Calculated properties

r2SCAN predicts that C on Si's site with added H near the interface of nitrided SiO2 on 4H-SiC(11-20) (6.8 Å into the 4H-SiC from interface 1) (remark: one site in one model; not checked against measurements) has a binding energy of H (positive for bound) referenced to the H interstitial 6.8 Å deep in 4H-SiC, EF at the conduction-band minimum of 4H-SiC of 0.94 eV.